{"formula": "Fe11Si5", "sg": "Pm-3m", "xc": "DFT-r2SCAN", "formation energy per atom [eV atom⁻¹]": -0.17}